First-principles data

ZrTiNbN3 (space group P312); DFT-PBEsol; lowest zone-center optical phonon frequency (negative if imaginary): 163.6 1/cm; ab-plane electron-phonon resistivity at 300 K: 31.68 μΩ·cm; ρ_ph(300 K) along c: 41.47 μΩ·cm; electron-phonon coupling parameter: 0.540; 300 K electron mean free path: 3.514 nm
Na2CuSnCl6 (space group R3); PET-MAD-S 1.6 (machine-learned potential); E_f: -1.4 eV atom⁻¹
InSnF5 (space group Immm), +1.5% biaxial strain in the (001) plane; BEEF-vdW; mean atomic volume: 23 Å3/atom
K3RbMg4Bi4 (space group I4mm); PET-MAD-S 1.6 (machine-learned potential); bulk modulus: 21 GPa
BaLiCuSi (space group R3m); WC (remark: doubtful: it includes the strain energy of another functional's geometry); E_f: -0.3 eV atom⁻¹
AgAuBr3Cl (space group Cc); r2SCAN+D3(BJ); effective mass of electrons: 0.81 m_0
SnGeHfO6 (space group P312); revPBE0 (remark: without LO-TO splitting); highest Γ-point phonon frequency: 729 1/cm
TiO2 (space group Pna21); HSE06+BSE; binding energy E_b of the lowest-energy direct exciton: 1.031 eV; E_X (lowest bright state): 3.978 eV; refractive index n at 589 nm with electron-hole interaction: 1.958 [experiment: TiO2 (phase not stated): refractive index = 2.9 (at 488 nm, 298 K); TiO2 (rutile, P42/mnm): exciton binding energy = 4 meV (1.6 K, approximate, 1s exciton peak below main edge, wavelength-modulated optical absorption)]